| Formula | Space group | Case | Method | Remark | Result |
|---|---|---|---|---|---|
| tetragonal SnO$_{2}$ | P4$_{2}$/mnm | rutile-type structure, in shear on (010) along [001], other stresses relaxed | RPBE | the same calculation in r2SCAN missed its lab check; another distortion may set in much earlier | ideal shear strength (first maximum of the true stress) 17.7 GPa |
| cubic MgAl$_{2}$O$_{4}$ | Fd$\bar{3}$m | spinel structure, in shear on (111) along [-1-12], other stresses relaxed | r2SCAN | this method missed its lab check; in r2SCAN an instability sets in before the peak | ideal shear strength (first maximum of the true stress) 20.8 GPa; τ$_{ideal}$/G 0.266 |
| cubic ZrC | Fm$\bar{3}$m | in shear on (001) along [110], other stresses relaxed | RPBE | the same calculation in r2SCAN missed its lab check | ideal shear strength (first maximum of the true stress) 25.9 GPa |
| Ge | Fd-3m | ordered alloy with Sn on 1 of 8 Ge sites, neutral Ge7Sn cell of symmetry P-43m, in shear on (111) along [11-2], other stresses relaxed | HSE06 on r2SCAN geometries | not checked against measurements; a rough estimate, from a coarse k-mesh; earlier instabilities weren't tested | τ$_{ideal}$ (est. at r2SCAN γ$_{peak}$) 5.86 GPa |